Simulation summary

polar o-phase (Pca21) Hf₀.₅Zr₀.₅O₂ (101) film with 8 layers of metal ions and vacuum on both sides, polar axis: c, cation order: alternating Hf/Zr planes, cell: 1×2 (74 Å²), positive face: 3 F⁻ added per cell, negative face: 3 O replaced with F per cell by r²SCAN on r²SCAN+rVV10 geometries (remark: not checked against measurements; includes the effect of the field from its faces' net charge) → excess energy normalised to surface area, averaged over both sides, taking the crystal and free HF and H₂O at 0 K as zero 0.835 J/m^2, E − E_ref (ref.: bulk monoclinic P21/c with isolated HF and H₂O at 0 K) 294.4 meV per cation, reaction energy ΔEr of the bare film with HF, releasing H₂O, per pair of charges placed on the faces (negative if exothermic) -3.418 eV
a free-standing (011) film of 8 cation layers cut from polar orthorhombic (Pca21) HfO2, polar axis c, with 5 H2O taken up on each face per 37 Å² cell by PBEsol on r²SCAN+rVV10 geometries (remark: not checked against measurements; includes the effect of the field from its faces' net charge) → surface excess energy per unit area relative to the parent crystal and gaseous H₂O at 0 K, averaged over both sides -0.742 J/m^2, energy above the monoclinic bulk (space group P21/c), with H₂O referenced to the free molecule at 0 K -155.0 meV per cation
a free-standing (001) film of 6 cation layers cut from polar orthorhombic (Pca21) ZrO2, polar axis c, at +3% biaxial strain, bare, faces named by its polarization as cut by one-shot HSE06 on r²SCAN+rVV10 orbitals and geometries (remark: not checked against measurements; the film left that phase as it relaxed, and what it became depends on the search) → slab excess energy over the equally strained bulk, divided by the combined area of both faces 1.149 J/m^2, energy difference ΔE relative to the undeformed monoclinic (P21/c) bulk crystal 481.9 meV per cation